Simulation summary

O₆Pb₂RuTi (P4/mmm) by DFT-r2SCAN (remark: doubtful) => volume 12.3 Å³/atom
Mg2Zn3O5 (Imm2), -0.75% biaxial strain in the (001) plane by DFT-PBEsol => lattice constant a 3.219 Å, lattice constant b 16.05 Å, lattice constant c 4.568 Å, density 4.568 g/cm³, mean distance to the nearest neighbour 1.967 Å, shortest distance from Mg to its first shell of neighbours 1.962 Å